DFT results

α-cristobalite SiO2(101) with 4.9 F per nm², etch step (*O)3SiF + H(g) → (*O)2SiF• + *OH (H• breaking the Si-O back bond, from the O side), 1.63 nm² cell by transition-state theory on HSE06-D3(BJ)//r²SCAN+rVV10 with a ωB97M-V cluster correction (remark: r2SCAN+rVV10 missed its lab check on barriers; a lower path may exist; semilocal DFT tends to lower or remove radicals' barriers) → log10 of the rate of crossing the barrier in s⁻¹ (from the gas at 1 Torr, per free site, 25 °C) -27.8, log10 of the rate of crossing the barrier in s⁻¹ (from the gas at 1 Torr, per free site, 250 °C) -13.6, log10 of the rate of crossing the barrier in s⁻¹ (from the gas at 1 Torr, per free site, 600 °C) -6.1